transition-state theory on optB88-vdW//r2SCAN+rVV10 gives HfCl4 adsorbed on a full inhibitor layer of butylphosphonic acid (bound by BuPO3H2 → PC4H10O3* + ½ H2; 5.7 per nm²), less one molecule per cell, on bare Ru(0001) surface (supercell area 1.57 nm², p_gas = 10 Pa) (remark: not checked against measurements; the reference layer relaxed to a lower form; with estimated vibrations) a log10 of the equilibrium fractional coverage by the intact molecule, ignoring reactions (250 °C) of -8.9.
transition-state theory on optB88-vdW//r2SCAN+rVV10 predicts that MoCl5 adsorbed on a full inhibitor layer of ethanol (bound by EtOH + OH* → C2H5O* + H2O; 3.4 per nm²) on amorphous SiO2 surface with an OH density of 4.1 nm⁻² (supercell area 1.45 nm², p_gas = 10 Pa) (remark: not checked against measurements; one patch of a glass that a learned potential made; the slab has a lower form; with estimated vibrations) has a log10 of the equilibrium fractional coverage by the intact molecule, ignoring reactions (400 °C) of -7.2.
transition-state theory on optB88-vdW//r2SCAN+rVV10 gives bis(ethylcyclopentadienyl)ruthenium adsorbed on a full inhibitor layer of ethanol (bound by EtOH + OH* → C2H5O* + H2O; 4.7 per nm²), less one molecule per cell, on amorphous Ta2O5 surface with an OH density of 4.7 nm⁻² (supercell area 1.27 nm², p_gas = 10 Pa) (remark: not checked against measurements; one patch of a glass that a learned potential made; the slab has a lower form; with estimated vibrations) a log10 of the equilibrium fractional coverage by the intact molecule, ignoring reactions (250 °C) of -5.0.
transition-state theory on optB88-vdW//r2SCAN+rVV10 gives HfCl4 adsorbed on a full inhibitor layer of bis(dimethylamino)dimethylsilane (bound by SiMe2(NMe2)2 + H* → SiC4H12N* + C2H7N; 2.3 per nm²), less one molecule per cell, on hydroxylated (-111) surface of monoclinic ZrO2, with 4.5 bridging OH groups per nm² (supercell area 1.33 nm², p_gas = 10 Pa) (remark: not checked against measurements; with estimated vibrations) a log10 of the equilibrium fractional coverage by the intact molecule, ignoring reactions (250 °C) of 0.0.
transition-state theory on r2SCAN+rVV10 predicts that tetrakis(dimethylamido)zirconium adsorbed on a full inhibitor layer of aniline (bound by aniline → C6H6N* + ½ H2; 2.0 per nm²) on bare W(110) surface (supercell area 1.48 nm², p_gas = 10 Pa) (remark: not checked against measurements; its electronic state is in doubt; with estimated vibrations) has a log10 of the equilibrium fractional coverage by the intact molecule, ignoring reactions (250 °C) of -6.1.
transition-state theory on r2SCAN+rVV10 gives chlorotrimethylsilane adsorbed on bare Mo(110) surface (supercell area 1.12 nm², p_gas = 10 Pa) a log10 of the equilibrium fractional coverage by the intact molecule, ignoring reactions (250 °C) of -4.6.
transition-state theory on rev-vdW-DF2//r2SCAN+rVV10 gives CF3COOH adsorbed on amorphous HfO2 surface with an OH density of 6.7 nm⁻² (supercell area 1.19 nm², p_gas = 10 Pa) (remark: not checked against measurements; one patch of a glass that a learned potential made) a log10 of the equilibrium fractional coverage by the intact molecule, ignoring reactions (250 °C) of -4.8.
transition-state theory on r2SCAN+rVV10 gives HfCl4 adsorbed on a full inhibitor layer of pyridine (bound by pyridine → C5H4N* + H*; 3.8 per nm²), less one molecule per cell, on bare C54-TiSi2(001) (1.57 nm² cell, gas at 10 Pa) (remark: not checked against measurements; the slab has a lower form; with estimated vibrations) a log10 of the equilibrium fractional coverage by the intact molecule, ignoring reactions (250 °C) of -5.2.